Simulation summary

Within r²SCAN, tetragonal SrTlAlSe4 (P4/nbm, #125) is found to have a volume of 29.8 Å³/atom.
Within MACE-MPA-0 (machine-learned potential), tetragonal Sr2CdAl7 (P-4m2, #115) is found to have an elastic constant C44 of 29.24 GPa, a Poisson's ratio (Hill average) of 0.266, a longitudinal speed of sound in a polycrystal of 5.077 km/s, a transverse speed of sound in a polycrystal of 2.868 km/s and an elastic Debye temperature of 335.9 K.